Calculated properties

According to r2SCAN, Ca2Pd6Te (C2/m) has a reflectivity (450 nm) of 48 %, a reflectivity (550 nm) of 48 %, a reflectivity (633 nm) of 49 % and a reflectivity (650 nm) of 51 %. At the r2SCAN level, the Mössbauer hyperfine parameters of 119Sn in Al2Sn(BO3)2F2 (I41/amd) shows an isomer shift at Sn nuclei (CaSnO3 or SnO2 standard) of 3.23 mm/s, a ΔEQ(Sn) of 1.77 mm/s, a principal EFG component Vzz at the Sn site of -21.0 ×10²¹ V/m² and a Sn quadrupolar asymmetry parameter ηQ of 0.32. According to r2SCAN+rVV10, SrYAgSe3 (P21/m) has an electron band mass of 0.46 m_0. At the r2SCAN level, K3ThF7 (Cm) shows a hole effective mass mh* at 7° from the (001) normal of 14 m_0 and a hole effective mass along the b axis of 17 m_0.